DFT results

single Pb atom adsorbed on clean TiN(111) with Ti as the outermost layer by RPBE (remark: the same calculation in r2SCAN+rVV10 missed its lab check on metal adatoms; the program warned about an electronic state; the slab's magnetism may be an artefact) -> E_ad, free-atom reference (negative for exothermic adsorption) -3.592 eV
individual antimony atom adsorbed on Si(111) whose outermost atoms are each terminated by one chlorine atom by HSE06+D3(BJ)//r2SCAN+rVV10 (remark: not checked against measurements; the adatom is metastable, as it's lower once it enters or rearranges the surface) -> E_ad, free-atom reference (negative for exothermic adsorption) -0.214 eV
isolated Au adatom on Rh(110) by r2SCAN+rVV10 (remark: this method missed its lab check on metal adatoms; the slab's magnetism may be an artefact) -> E_ad, free-atom reference (negative for exothermic adsorption) -4.084 eV
a single Ru adatom on monolayer 1T-PtSe2 by r2SCAN+rVV10 (remark: this method missed its lab check on metal adatoms) -> E_ad, free-atom reference (negative for exothermic adsorption) -3.028 eV
a single Na adatom on monolayer MoS2 by r2SCAN+rVV10 (remark: this method missed its lab check on metal adatoms; may depend on the cell and k-mesh) -> E_ad, free-atom reference (negative for exothermic adsorption) -1.397 eV
isolated Al adatom on Os(0001) by RPBE (remark: the same calculation in r2SCAN+rVV10 missed its lab check on metal adatoms) -> E_ad, free-atom reference (negative for exothermic adsorption) -3.790 eV
single W adatom on the Al_0.75Ru_0.25 top layer of Al(111) by r2SCAN+rVV10 (remark: this method missed its lab check on metal adatoms; the adatom is metastable, as it's lower once it enters or rearranges the surface; the adatom is partly embedded, or the surface buckles under it; functionals disagree on its spin; the added element's arrangement is assumed) -> E_ad, free-atom reference (negative for exothermic adsorption) -5.406 eV
isolated Co adatom on strained Cu(100) (in-plane ε_xx = ε_yy = −3%) by GGA-PBEsol (remark: the same calculation in r2SCAN+rVV10 missed its lab check on metal adatoms) -> E_ad, free-atom reference (negative for exothermic adsorption) -3.676 eV
a single N adatom on Zn(0001) by GGA-PBEsol (remark: not checked against measurements) -> E_ad, free-atom reference (negative for exothermic adsorption) -4.408 eV
lone V adatom on the H-terminated 4H-SiC(0001) surface, one H per top-layer Si by GGA-PBEsol (remark: the same calculation in r2SCAN+rVV10 missed its lab check on metal adatoms) -> E_ad, free-atom reference (negative for exothermic adsorption) -1.887 eV
a single Pd adatom on bare anatase TiO2(101) by rev-vdW-DF2 (remark: the same calculation in r2SCAN+rVV10 missed its lab check on metal adatoms) -> E_ad, free-atom reference (negative for exothermic adsorption) -1.833 eV
isolated Mg adatom on Ir(111) by RPBE (remark: the same calculation in r2SCAN+rVV10 missed its lab check on metal adatoms) -> E_ad, free-atom reference (negative for exothermic adsorption) -2.189 eV
a single Pd adatom on two layers of pseudomorphic Pd on Mo(110) by GGA-PBEsol (remark: the same calculation in r2SCAN+rVV10 missed its lab check on metal adatoms; the adatom is partly embedded, or the surface buckles under it; probably depends on the cell's size; the added element's arrangement is assumed) -> E_ad, free-atom reference (negative for exothermic adsorption) -3.532 eV
isolated Pb adatom on Ta(110) by GGA-PBEsol (remark: the same calculation in r2SCAN+rVV10 missed its lab check on metal adatoms) -> E_ad, free-atom reference (negative for exothermic adsorption) -4.103 eV
lone Fe adatom on an octahedrally coordinated (1T) ZrS2 monolayer by rev-vdW-DF2 (remark: the same calculation in r2SCAN+rVV10 missed its lab check on metal adatoms) -> E_ad, free-atom reference (negative for exothermic adsorption) -4.227 eV